Computed values

HSE12 gives the (001) face of Ni6AuZn5 (#10) (18.7 Å film) (remark: doubtful: the cell's symmetry or starting geometry may have kept it from a lower structure) a vacuum work function of 4.69 eV. DFT (PBEsol) predicts that the (11-20) face of Cu3Sn (#194) (13.7 Å film) has a vacuum work function of 4.54 eV. r2SCAN meta-GGA predicts that the (100) face of FePd3 (#139) (3.8 Å film) has a vacuum work function of 4.63 eV. HSE06 hybrid DFT predicts that the (001) surface of ZrTiSi (I4/mmm) (7.3 Å film) has a vacuum work function of 3.19 eV. r²SCAN+SOC predicts that the (001) surface of Hf5TaRu6 (Immm) (20.3 Å film) has a vacuum work function of 4.33 eV. DFT (PBEsol) predicts that the (100) surface of La6ZnIn (I4/mmm) (13.2 Å film) has a vacuum work function of 3.08 eV. r2SCAN meta-GGA predicts that the (10-10) face of MgSn5 (#189) (14.8 Å film) (remark: doubtful) has a vacuum work function of 4.17 eV. r2SCAN meta-GGA predicts that the (100) face of LaAuZn2Ge (#107) (4.2 Å film) has a vacuum work function of 3.98 eV. r2SCAN meta-GGA gives the (11-20) surface of ScAu2AgGa2 (P-3m1) (6.7 Å film) a vacuum work function of 4.59 eV. r2SCAN meta-GGA predicts that an ultrathin sheet of PdCo2Ta4Se12 has a vacuum work function of 5.23 eV. DFT (PBEsol) predicts that the (100) face of Pd2AuAg2In2 (#12) (13.7 Å film) has a vacuum work function of 4.25 eV. HSE03 gives the (010) face of GaAlAsSb (#8) (13.3 Å film) a vacuum work function of 4.52 eV.